Calculated properties

1. TiN(100) (clean surface), reaction Co(iPr-amd)2 → C16H33CoN4* + H* (by C-H scission, with the H going to the surface's N; Co(iPr-amd)2 = bis(N,N'-diisopropylacetamidinato)cobalt), 1.78 nm² periodic slab, gas held at 10 Pa: transition-state theory on optB88-vdW//r2SCAN+rVV10 (remark: r2SCAN+rVV10 missed its lab check on sticking probabilities; the adsorbed molecule has a nearly broken bond) Arrhenius activation energy of the surface reaction starting from the adsorbed state at 250 °C 1.09 eV, log10 of the surface reaction rate constant relative to the adsorbed state, k in s⁻¹, T = 250 °C 1.0, log10 of the forward turnover frequency in s⁻¹ at 250 °C, neglecting the reverse reaction 0.7
2. amorphous HfO<sub>2</sub> with a surface F density of 6.7 nm⁻², reaction F* + Hf(NMe2)4 → NMe2* + HfF(NMe2)3 (Hf(NMe2)4 = tetrakis(dimethylamido)hafnium), 1.19 nm² periodic slab, gas held at 10 Pa: transition-state theory on ωB97M-V//r2SCAN+rVV10 (remark: r2SCAN+rVV10 missed its lab check on sticking probabilities; crowded by its periodic images; one patch of a glass that a learned potential made; the product can fall back, so it assumes a further step that takes 1 s; the slab has a lower form) log10 of net reaction events per site per second at 150 °C, disregarding competing reactions -3.9, log10 of net reaction events per site per second at 250 °C, disregarding competing reactions -2.7, log10 of net reaction events per site per second at 350 °C, disregarding competing reactions 0.9, log10 of net reaction events per site per second at 450 °C, disregarding competing reactions 3.6
3. bare cubic TaN(100), distorted, reaction HfCp2Cl2 → C10H9Cl2Hf* + H* (by C-H scission, with the H going to the surface's N; HfCp2Cl2 = dichlorobis(cyclopentadienyl)hafnium), 1.54 nm² cell: r2SCAN+rVV10 (remark: a structure isn't fully relaxed; the ideal slab's distortion is peculiar to this cell) H–N separation at the saddle point for the bond that forms 1.31 Å, C–H separation at the saddle point for the bond that breaks 1.43 Å, lower bound on the saddle-point imaginary frequency 1336 cm^-1
4. amorphous MoO3 with 4.1 OH per nm² (a model of molybdenum's native oxide), MoO2Cl2 adsorbed on a full inhibitor layer of pyridine (bound by pyridine → C5H4N* + H*; 2.0 per nm²), 1.46 nm² cell: transition-state theory on optB88-vdW//r2SCAN+rVV10 (remark: not checked against measurements; a structure isn't fully relaxed; its electronic state is in doubt; one patch of a glass that a learned potential made; with estimated vibrations) Arrhenius activation energy E<sub>a</sub>,des for desorption of the intact molecule, T = 400 °C 1.77 eV, base-10 logarithm of the rate constant for desorption of the intact molecule in s⁻¹ at 250 °C 0.6, base-10 logarithm of the rate constant for desorption of the intact molecule in s⁻¹ at 400 °C 4.4, base-10 logarithm of the rate constant for desorption of the intact molecule in s⁻¹ at 550 °C 6.8